First-principles data

r²SCAN+U gives Mg2CrV3O11 (P-1) an electron effective mass at 9° from [1−10] of 3.8 m0, an electron effective mass at 13° from [110] of 6.1 m0 and a me* at 3° from the ab-plane normal of 41 m0.